In3Cu5O4 (Cm)
functional: SevenNet-0 (machine-learned potential)
lowest Γ-point phonon frequency excluding acoustic modes (imaginary reported as negative): -26.19 1/cm

hexagonal ordered Mg0.5Zn0.5 (P-6m2)
functional: PBE+D4
lowest Γ-point phonon frequency excluding acoustic modes (imaginary reported as negative): 134.2 1/cm

hexagonal As2Mg4Se (P-6m2)
functional: revPBE+D3(BJ)
lowest Γ-point phonon frequency excluding acoustic modes (imaginary reported as negative): -65.95 1/cm

tetragonal AsCIn2K (P4mm)
functional: PBE
lowest Γ-point phonon frequency excluding acoustic modes (imaginary reported as negative): 56.81 1/cm

cubic CrCsLiO4 (F-43m)
functional: r2SCAN+rVV10
lowest Γ-point phonon frequency excluding acoustic modes (imaginary reported as negative): -51.63 1/cm

tetragonal CuMo9PtRu (P4mm)
functional: MACE-MPA-0 (machine-learned potential)
lowest Γ-point phonon frequency excluding acoustic modes (imaginary reported as negative): 47.14 1/cm

rhombohedral Bi2FeO6Sc (R3)
functional: SevenNet-0 (machine-learned potential)
lowest Γ-point phonon frequency excluding acoustic modes (imaginary reported as negative): 74.60 1/cm

trigonal CSi3 (P3m1), +1% uniaxial strain along [0001]
functional: GFN1-xTB (tight binding)
lowest Γ-point phonon frequency excluding acoustic modes (imaginary reported as negative): 131.1 1/cm

BeCd3Se2Te2 (P3m1)
functional: PBE
lowest Γ-point phonon frequency excluding acoustic modes (imaginary reported as negative): 21.68 1/cm

orthorhombic MoO3PbSe (Amm2)
functional: MACE-MPA-0 (machine-learned potential)
lowest Γ-point phonon frequency excluding acoustic modes (imaginary reported as negative): -75.92 1/cm

orthorhombic As2Ga2InSb (Imm2), -2% biaxial strain in the (001) plane
functional: PET-OMat-S (machine-learned potential)
lowest Γ-point phonon frequency excluding acoustic modes (imaginary reported as negative): 47.56 1/cm

GaZnAlO4 (R3m)
functional: PET-MAD-S 1.6 (machine-learned potential)
lowest Γ-point phonon frequency excluding acoustic modes (imaginary reported as negative): 109.6 1/cm

NbTe2, freestanding sheet
functional: LDA
lowest Γ-point phonon frequency excluding acoustic modes (imaginary reported as negative): 107.1 1/cm

Mg3ZnN (Pm-3m)
functional: BLYP
lowest Γ-point phonon frequency excluding acoustic modes (imaginary reported as negative): 148.0 1/cm

rhombohedral AlGa2O6Sc (R3)
functional: r2SCAN
lowest Γ-point phonon frequency excluding acoustic modes (imaginary reported as negative): 190.5 1/cm

tetragonal K2NbO6Sb (P4/mmm)
functional: PET-OMat-S (machine-learned potential)
lowest Γ-point phonon frequency excluding acoustic modes (imaginary reported as negative): -183.8 1/cm